Simulation summary

ωB97M-V//r2SCAN+rVV10 predicts that MoO2Cl2 adsorbed on a full inhibitor layer of (diethylamino)trimethylsilane (bound by SiMe3(NEt2) + H* → SiC3H9* + C4H11N; 2.8 per nm²) on a-SiO2 (4.1 OH/nm²) (1.45 nm² surface unit cell) (remark: not checked against measurements; one patch of a glass that a learned potential made; the slab has a lower form) has an E_ads of the molecule (negative = bound) of -0.52 eV.